DFT results

* Zn4S2SeTe (space group Cm): DFT (LDA) mean electron effective mass 0.10 electron masses
* BiSbTe3 (space group R3m), 2D form, 3-layer stack: PBE+D3(BJ) mean electron effective mass 0.09 electron masses
* In6Al2P6SbAs (space group Cm): DFT (LDA) mean electron effective mass 0.06 electron masses
* Mg2Ti3SnO10 (space group Cm): DFT (LDA) (remark: doubtful) mean electron effective mass 2.70 electron masses
* CaSbAsO6 (space group P312): r²SCAN+D3(BJ) mean electron effective mass 0.43 electron masses
* Ca4Cl5F3 (space group P-43m): DFT (r2SCAN) mean electron effective mass 1.31 electron masses
* Li3Ga2AlO6 (space group C2/m): PBE+D3(BJ) mean electron effective mass 0.45 electron masses
* InGaN2 (space group Cm): DFT (PBEsol) mean electron effective mass 0.06 electron masses
* Ga5P2As2Sb (space group Cm): DFT (PBEsol) mean electron effective mass 0.05 electron masses
* KNa5Sb2 (space group P3m1): DFT (r2SCAN) mean electron effective mass 0.13 electron masses
* Sn3S2Se4 (space group Cm): PBE+D3(BJ) mean electron effective mass 0.29 electron masses
* MgZnI4 (space group P2/m), 2D form, thickness 1 layer: PBEsol+D3(BJ) mean electron effective mass 0.67 electron masses
* In2Ga4As3P3 (space group Cm): rSCAN mean electron effective mass 0.08 electron masses
* ZnCd5S2Se4 (space group R3): DFT (r2SCAN) mean electron effective mass 0.12 electron masses
* Na5Li3HfO6 (space group R3): DFT (PBE) mean electron effective mass 0.47 electron masses
* Rb2TeBr5Cl (space group I4mm): DFT (LDA) mean electron effective mass 0.32 electron masses
* Y2Al3In3N8 (space group R-3m): PW91 mean electron effective mass 0.38 electron masses
* CdHgZnTe3 (space group Imm2): WC mean electron effective mass 0.04 electron masses
* CdH2O2 (space group P-3m1), 2D form, thickness 1 layer: r²SCAN+rVV10 mean electron effective mass 0.45 electron masses
* In4Ga4As3P5 (space group Amm2): DFT (PBE) mean electron effective mass 0.03 electron masses
* Ba4F4I3Cl (space group I4mm): DFT (PBE) mean electron effective mass 0.55 electron masses
* SnGe2N4 (space group P21/m): DFT (PBEsol) mean electron effective mass 0.19 electron masses
* Cs2CdCl2F2 (space group I4/mmm): DFT (LDA) mean electron effective mass 0.51 electron masses
* InB3N4 (space group P-43m): DFT (PBE) mean electron effective mass 0.91 electron masses
* Sn4S3Se5 (space group Pm), 2D form, 2-layer stack: rev-vdW-DF2 (remark: doubtful) mean electron effective mass 0.33 electron masses
* Sc4AlInN6 (space group Cmmm): WC (remark: doubtful) mean electron effective mass 0.26 electron masses
* SnPtSe4 (space group C2/m), 2D form, 2-layer stack: rev-vdW-DF2 mean electron effective mass 0.49 electron masses
* PbSnI6 (space group R3): rev-vdW-DF2 mean electron effective mass 0.89 electron masses
* Sb4SeS3I4 (space group Pm): PBE+D3(BJ) mean electron effective mass 0.33 electron masses
* Se8S (space group P1): PBE+D3(BJ) mean electron effective mass 0.12 electron masses
* 3R-GaSe, 2D form, thickness 1 layer: DFT (LDA) mean electron effective mass 0.14 electron masses
* InGaS2 (space group P63mc), 2D form, 2-layer stack: r²SCAN+D3(BJ) mean electron effective mass 0.22 electron masses